First-principles data

crystal; symmetry; system; theory; result; measured
stishovite (silica); -; (100) surface plane, 8.4 Å film; HSE06@PBE; ionization potential (IP) 10.01 eV; SiO2 (amorphous): ionisation energy = 9.4 eV
indium monotelluride; P63/mmc; nanosheet, 2 layers; PBEsol+D3; CBM depth below vacuum 3.92 eV; -